{"formula": "TaSiC2", "sg": "P-4m2", "xc": "r2SCAN", "average DOS within approximately ±0.2 eV of the Fermi level [states/eV per atom]": 0.497, "mean carrier speed at the Fermi energy [10⁵ m/s]": 4.241, "free-carrier plasma energy averaged over all directions [eV]": 4.690, "ωp (basal plane) [eV]": 5.085, "free-carrier plasma energy in the c direction [eV]": 3.780, "ρ0λ averaged over transport directions [10⁻¹⁶ Ω m²]": 10.71}
{"formula": "rhombohedral HfSeTe", "sg": "R3m, #160", "case": "on the lattice of MoSeTe", "xc": "PBE+D3(BJ)", "average DOS within approximately ±0.2 eV of the Fermi level [states/eV per atom]": 0.820, "mean carrier speed at the Fermi energy [10⁵ m/s]": 3.501}
{"formula": "tetragonal Pt2Si", "sg": "I4/mmm, #139", "case": "+3% biaxial strain in the (001) plane", "xc": "PBEsol", "average DOS within approximately ±0.2 eV of the Fermi level [states/eV per atom]": 0.471, "mean carrier speed at the Fermi energy [10⁵ m/s]": 5.927, "free-carrier plasma energy averaged over all directions [eV]": 6.632, "ωp (basal plane) [eV]": 6.954, "free-carrier plasma energy in the c direction [eV]": 5.936, "ρ0λ averaged over transport directions [10⁻¹⁶ Ω m²]": 9.731}
{"formula": "tetragonal TaVW2", "sg": "P4/mmm, #123", "xc": "PBEsol", "average DOS within approximately ±0.2 eV of the Fermi level [states/eV per atom]": 0.748, "mean carrier speed at the Fermi energy [10⁵ m/s]": 5.932, "shear modulus (VRH average) [GPa]": 83.08, "VRH-averaged elastic modulus E [GPa]": 225.3, "elastic constant C11 [GPa]": 365.9, "elastic constant C12 [GPa]": 221.6}
{"formula": "hexagonal NbCu", "sg": "P63/mmc, #194", "xc": "PBEsol", "remark": "doubtful", "average DOS within approximately ±0.2 eV of the Fermi level [states/eV per atom]": 0.608, "mean carrier speed at the Fermi energy [10⁵ m/s]": 2.693}
{"formula": "Hf2Ge", "sg": "I4/mcm", "xc": "PBEsol", "remark": "doubtful: the k-mesh, or the interpolation on it, may be too coarse", "average DOS within approximately ±0.2 eV of the Fermi level [states/eV per atom]": 0.388}
{"formula": "rhombohedral GaInAs2", "sg": "R-3m, #166", "xc": "r²SCAN+rVV10", "average DOS within approximately ±0.2 eV of the Fermi level [states/eV per atom]": 0.540, "mean carrier speed at the Fermi energy [10⁵ m/s]": 7.740}
{"formula": "rhombohedral HfTaVC2", "sg": "R3m, #160", "xc": "PBE", "average DOS within approximately ±0.2 eV of the Fermi level [states/eV per atom]": 0.390}
{"formula": "TaVN", "sg": "P4/nmm", "xc": "r2SCAN", "average DOS within approximately ±0.2 eV of the Fermi level [states/eV per atom]": 0.424}
{"formula": "B2 ScPt", "xc": "PBEsol", "average DOS within approximately ±0.2 eV of the Fermi level [states/eV per atom]": 0.605, "mean carrier speed at the Fermi energy [10⁵ m/s]": 7.288, "free-carrier plasma energy averaged over all directions [eV]": 7.333, "ρ0λ averaged over transport directions [10⁻¹⁶ Ω m²]": 7.154}
{"formula": "rhombohedral AlNbC", "sg": "R3m, #160", "xc": "optB88-vdW", "average DOS within approximately ±0.2 eV of the Fermi level [states/eV per atom]": 0.203, "mean carrier speed at the Fermi energy [10⁵ m/s]": 5.526}
{"formula": "tetragonal IrCu2Al3", "sg": "P4/mmm, #123", "xc": "r2SCAN", "average DOS within approximately ±0.2 eV of the Fermi level [states/eV per atom]": 0.321}
{"formula": "AuCu3-type ScIn3", "sg": "Pm-3m, #221", "xc": "PBE", "average DOS within approximately ±0.2 eV of the Fermi level [states/eV per atom]": 0.499, "mean carrier speed at the Fermi energy [10⁵ m/s]": 6.149}
{"formula": "B2 ZrRu", "case": "+3% biaxial strain in the (001) plane, other dimensions held", "xc": "PBE", "average DOS within approximately ±0.2 eV of the Fermi level [states/eV per atom]": 0.330, "free-carrier plasma energy averaged over all directions [eV]": 4.289, "ωp (basal plane) [eV]": 4.258, "free-carrier plasma energy in the c direction [eV]": 4.349, "ρ0λ averaged over transport directions [10⁻¹⁶ Ω m²]": 18.85, "ρ0λ within the basal plane [10⁻¹⁶ Ω m²]": 18.76}
{"formula": "tetragonal Hf2TaWN2", "sg": "P4mm, #99", "xc": "PBE", "average DOS within approximately ±0.2 eV of the Fermi level [states/eV per atom]": 0.832}
{"formula": "rhombohedral Ru5Rh", "sg": "R32, #155", "xc": "PBEsol", "average DOS within approximately ±0.2 eV of the Fermi level [states/eV per atom]": 0.876, "free-carrier plasma energy averaged over all directions [eV]": 7.212, "ωp (basal plane) [eV]": 6.758, "free-carrier plasma energy in the c direction [eV]": 8.043, "ρ0λ averaged over transport directions [10⁻¹⁶ Ω m²]": 5.678, "ρ0λ within the basal plane [10⁻¹⁶ Ω m²]": 6.677}